Calculated properties

With GGA-PBEsol, we obtain for the TiNbPdZn (110) surface (No. 99) (7.9 Å thick layer) an electronic density of states near the Fermi level (within about 0.2 eV) of 0.807 states/eV per atom.
With HSE06 hybrid DFT, we obtain for the Sr2MgS3 (10-10) surface (No. 164) (3.5 Å thick layer) a γ_surf of 0.92 J m-2.
Calculations on Sc2CuAl (P4/mmm) with HSE06 hybrid DFT yield an electronic density of states near the Fermi level (within about 0.4 eV) of 0.485 states/eV per atom.
With HSE06 hybrid DFT, we obtain for Sc2SbAsO8 (No. 2) a theoretical bandgap energy of 3.89 eV.
Calculations on sulfur (No. 154) with vdW-DF3-opt1 yield a G_Hill of 10.13 GPa, an aggregate Young's modulus Y (VRH) of 25.89 GPa, a ν (Hill average) of 0.278, a longitudinal sound speed in the polycrystalline material of 3.765 km s⁻¹, a polycrystalline transverse sound velocity of 2.088 km s⁻¹ and a Debye temperature derived from elastic moduli of 243.8 K. When S (Fddd) is measured, the Young's modulus is 19.4 GPa. When S (amorphous, glassy) is measured, the Poisson's ratio is 0.379 (273 K). When S (orthorhombic, Fddd) is measured, the shear modulus is 5.3 GPa (single crystal, 298 K, isotropic aggregate value). When S (α, orthorhombic, Fddd) is measured, the Debye temperature is 527 K (298 K).
With vdW-DF3-opt1, we obtain for the KTlS (100) surface (No. 11) (16.7 Å thick layer) a theoretical bandgap energy of 1.43 eV.
With r2SCAN+rVV10, we obtain for the body-centered tetragonal gallium (110) surface (14.0 Å thick layer) a γ_surf of 0.76 J m-2. In the lab, Ga (Cmce) shows a mean surface energy of 0.77 J/m² (293 K).
Calculations on a neutral Co-on-Ti antisite (site 2 of 2) in Ti2Mn2Co2GaAl (P-4m2) (32-atom cell) with PBEsol+DMFT yield a max. long-lived d moment (PM state) of 2.107 μ_B and a largest equal-time local magnetic moment of any d shell of 2.732 μ_B.
Calculations on the Sc6ReO12 (10-11) surface (No. 148) (11.7 Å thick layer) with HSE06 hybrid DFT yield an E_vac − E_CBM of 4.05 eV.
Calculations on Pt2B (Fddd) with r2SCAN+SOC yield a theoretical bandgap energy of 0.00 eV.
With r2SCAN+SOC, we obtain for the Mo8Ru (110) surface (No. 139) (13.2 Å thick layer) (remark: doubtful) an electronic density of states near the Fermi level (within about 0.2 eV) of 0.972 states/eV per atom.
With OFR2, we obtain for CrWB8 (No. 47) an enthalpy of formation of -0.20 eV atom⁻¹.
With r2SCAN+rVV10, we obtain for Sn substituting for Si in CuSiO3 (Pmma) (1 in 6) (remark: not the ground state) a maximum site-projected spin moment of 0.720 μ_B.
Calculations on a neutral vacancy on the aluminum sublattice (V_Al) (site 4 of 4) in CdAl4P4Se (No. 160) (pure-element reservoirs, 40-atom supercell) with r2SCAN+D3(BJ)-ATM (remark: doubtful: it includes the strain energy of another functional's geometry) yield an E_f of 5.42 eV.
With BEEF-vdW, we obtain for the MnNi3 (100) surface (No. 139) (5.2 Å thick layer) (remark: not the ground state; doubtful: it includes the strain energy of another functional's geometry) a γ_surf of 2.03 J m-2.
With HSE06 hybrid DFT, we obtain for the Ba2PtPd (010) surface (No. 11) (6.9 Å thick layer) an ionization potential of 2.61 eV.
With GGA-PBEsol, we obtain for substitutional chlorine on the oxygen site (Cl_O) in Ba2RuInO6 (No. 225) (on 1 of 18 sublattice sites) (remark: not the ground state) a total magnetization of the cell of 8 μ_B and a maximum site-projected spin moment of 1.504 μ_B.
With GGA-PBEsol, we obtain for MoW2Ge3Si3 (No. 38) an enthalpy of formation of -0.28 eV atom⁻¹.
With vdW-DF-C09, we obtain for TiV3 (No. 129) an electronic density of states near the Fermi level (within about 0.2 eV) of 1.741 states/eV per atom.
Calculations on substitutional lutetium on the tin site (Lu_Sn) in Ti2Sn (No. 194) (on 1 of 12 sublattice sites) with BEEF-vdW yield an electronic density of states near the Fermi level (within about 0.4 eV) of 1.017 states/eV per atom.
With LAK, we obtain for the (101) surface of Mg2GeSe4 (I-42m) (15.7 Å film) a theoretical bandgap energy of 2.44 eV. Measurements on bulk Mg2GeSe4 (orthorhombic, Pnma) find a band gap of 2.02 eV (single crystal).
Calculations on the SrCaZn2Si2 (11-20) surface (No. 164) (4.2 Å thick layer) with r2SCAN meta-GGA yield a γ_surf of 1.04 J m-2.
Calculations on a neutral hydrogen interstitial (H_i) in La4AsTe7 (No. 115) (pure-element reservoirs, 24-atom supercell) with PET-OMat-S (machine-learned potential) yield an E_f of 1.19 eV.
Calculations on the Y2Pd2Ga (100) surface (No. 127) (11.2 Å thick layer) with GGA-PBEsol yield a work function of 3.20 eV.